First-principles data

hausmannite (trimanganese tetraoxide) was studied in r²SCAN+U, where its bulk modulus equals 142 GPa. Measurements on Mn3O4 (I41/amd) find a bulk modulus of 137 GPa (hausmannite, powder, isothermal, K' assumed 4, diamond anvil cell XRD).

monoclinic Ac₄Fe₄NiGe₇ (space group Cm) was studied in r²SCAN (remark: the magnetic order is undecided), where its largest atomic moment equals 2.83 μB, its magnetisation equals 0.36 T, its size of the spin polarisation at Fermi level equals 7 % and its lead of parallel spins over the best other order equals 1 meV per magnetic atom.

monoclinic V₃SnSb₂ (space group P2₁/m) was studied in r²SCAN, where its density equals 6.75 g/cm³, its energy above competing phases equals 113 meV/atom, its cohesive energy equals 3.84 eV/atom and its states at Fermi level equals 0.77 per eV per atom.

Within r²SCAN, monoclinic BaCr₂Te₄ (space group P2₁/m) is found to have a formation energy of -0.91 eV per atom.

FeGa2Al (space group Cmmm) was studied in r²SCAN, where its density equals 5.98 g/cm³, its energy above competing phases equals 0 meV/atom and its cohesive energy equals 3.63 eV/atom.

Within PBEsol, the (103) tetragonal SmMoRuSi₂ surface (space group I4̄m2) is found to have a surface energy of 1.82 J/m².

monoclinic Au₂GeMoO₆ (space group C2/m) was studied in r²SCAN, where its formation energy equals -1.29 eV per atom.

In3WO6 (space group P-1) was studied in r²SCAN+U, where its magnetic moment equals 0.00 μB per atom.

orthorhombic Hf₂Ni₅N (space group Cmcm) was studied in r²SCAN, where its volume equals 12.5 Å³ per atom.

Within r²SCAN, cubic Fe₄AlGeO₈ (space group P2₁3) is found to have a density of 5.29 g/cm³, an energy above competing phases of 55 meV/atom and a cohesive energy of 5.35 eV/atom.

Within r²SCAN, Zr7C2 (space group P63/mmc) is found to have a volume of 19.5 Å³ per atom.

triclinic Cs₄NaPbNS₃ (space group P1̄) was studied in r²SCAN, where its magnetic moment equals 0.00 μB per atom.

Within r²SCAN, hexagonal Sr₃MoTe₅ (space group P6₃/mcm) is found to have a magnetic moment of 0.00 μB per atom.

monoclinic LaAlSiS₅ (space group P2₁/c) was studied in r²SCAN+rVV10, where its formation energy equals -1.48 eV per atom.

Within r²SCAN+rVV10, Ag2Cu2O2(SeO3) (space group P-1) is found to have a largest atomic moment of 0.58 μB, a magnetisation of 0.00 T and a lead of parallel spins over the best other order of -47 meV per magnetic atom.

Within r²SCAN, orthorhombic CaZn₂O₃ (space group Imm2) is found to have a volume of 12.6 Å³ per atom.